Computed values

NaPrTe2 (Fd-3m), Mg on Pr's site by hybrid DFT (HSE06) (remark: further charges may be stable; 4f levels left out) => ε(1+/1−) − Ev 0.24 eV, Ec − ε(1+/1−) 1.39 eV